First-principles data

We ran DFT (r2SCAN) on Cr_Hf in ordered Hf₀.₅Zr₀.₅O₂ (space group Pc) (net spin 1 μB at charge +1 and 2 μB at charge 0) (remark: the host also self-traps holes; such energies were too low in their lab check) and found that its vertical photoionisation energy for hole release from charge state +1 is 1.86 eV.

We ran r2SCAN ΔSCF on r2SCAN+rVV10 geometries on a C atom (in CHO2; bonded to H and 2 O) of the adsorbed product of the step OH* + HCOOH → O2CH* + H2O on hydroxylated wurtzite ZnO(0001) (5.6 bridging OH/nm²) (coverage 0.92 per nm²) (remark: not checked against measurements; the slab has an unscreened polarization field; the product may have lower forms) and found that its ΔEB^IS(C 1s) with respect to C bound to H and 2 O in gaseous HCOOH is -1.43 eV.

We ran LC-ωPBE-D3(BJ)/SMD//B3LYP-D4 on the wet chemical oxidation of the Al-P bond in AlP (cluster model AlCl₂(H₂O)-PH₂) by aqueous H₂O₂ (3 further explicit waters, etchant at 1 mol/L, multistep oxidation) (remark: this method missed its lab check; includes the metal's uptake of water; the metal may hold too few waters) and found that its Gibbs free energy of the reactant complex relative to the separated reactants at 25 °C is 0.3 kJ mol⁻¹, its Gibbs energy of the first transition state relative to the separated reactants, 3 H transfers, 25 °C is 24.3 kJ mol⁻¹, its free energy of the first intermediate with respect to the isolated reactants, bond intact and no new non-aqua group on the metal, 25 °C is -63.6 kJ mol⁻¹, its free energy of the second transition state (formation of the Al–O bond) relative to the isolated reactants at 25 °C is -37.5 kJ mol⁻¹, its Gibbs free energy of the second intermediate (bond intact, new non-water ligand on the metal) relative to the separated reactants at 25 °C is -51.9 kJ mol⁻¹ and its Gibbs free energy of TS3 (2 H transfers) relative to the separated reactants at 25 °C is -29.6 kJ mol⁻¹.

We ran RPBE//rev-vdW-DF2 on the reaction C2H5* → CH3* + CH2* on Al/Cu-terminated η2-CuAl(001) (axes b < c < a) and found that its activation barrier relative to the adsorbed reactant is 2.41 eV.

We ran LAK on r2SCAN geometries on an O atom (neighbours Ga at 1.79 Å (which has 4 O), Ga at 1.96 Å (5 O), In at 2.33 Å (4 O); 3.23 Å from the defect) at an O vacancy with one H 2.5 Å away (charge -1; as H on metal; the missing O was bonded to 2 In, 1 Ga and 1 Zn; the metals nearest to the vacant site are In at 1.8 Å, In at 1.9 Å, Ga at 2.3 Å, Zn at 2.5 Å and Zn at 3.7 Å) in amorphous In-Ga-Zn oxide (In:Ga:Zn = 1:3:2) (remark: such values missed their lab check; a learned potential made the glass; metals trap two of the electrons, and in HSE06 such forms are almost never as stable as charge +1) and found that its nuclear quadrupole coupling constant C_Q of ¹⁷O is 5.10 MHz and its electric field gradient asymmetry parameter is 0.34.

When gaseous NHBr2 (name: dibromoamine) is calculated with G0W0@ωB97X-D3(BJ)//ωB97X-D3(BJ), the EB of occupied level 1 (numbered from the HOMO, degenerate levels grouped) is 10.0 eV, the EB of occupied level 2 (numbered from the HOMO, degenerate levels grouped) is 10.8 eV, the EB of occupied level 3 (numbered from the HOMO, degenerate levels grouped) is 11.4 eV, the EB of occupied level 4 (numbered from the HOMO, degenerate levels grouped) is 11.5 eV, the EB of occupied level 5 (numbered from the HOMO, degenerate levels grouped) is 13.8 eV and the EB of occupied level 6 (numbered from the HOMO, degenerate levels grouped) is 15.1 eV.

When the (Ca_Ga–B_Ga) defect complex in gallium nitride (GaN) (charge -1, Cs symmetry, local vibrational mode: the highest of 8 found about its light atoms, mainly a stretch of N-B) is calculated with DFT (r2SCAN) (remark: the structure may be metastable in r2SCAN), the harmonic wavenumber is 1083 1/cm, the harmonic LVM frequency for ¹⁰B instead of ¹¹B at the defect B site is 1116 1/cm and the harmonic vibrational frequency with one ¹⁴N atom 1.46 Å from the defect's B replaced by ¹⁵N is 1071 1/cm.

When one Xe atom in amorphous SiO2 of ordinary density, built by bond switching (at one cell's bottleneck, in a ring of 7 Si and 7 O atoms, centred 2.25 Å from the nearest atom of the undisturbed glass, closest contact Xe to O 2.77 Å) is calculated with r2SCAN+rVV10 (remark: the glass is a bond-switching model), the length of the jump through the saddle point is 4.7 angstrom, the net displacement of the most displaced host atom in the barrier-crossing event is 0.6 angstrom, the barrier height of that single hop above the higher of its two minima, at coarser numerical settings is 0.98 eV and the barrier height of that single hop above the lower of its two minima, at coarser numerical settings is 1.29 eV.